Computed values

Within DFT-r2SCAN, tetragonal GaHgLi₄Mg₂ (P4̄m2) is found to have a DOS at the Fermi level of 0.29 per eV per atom.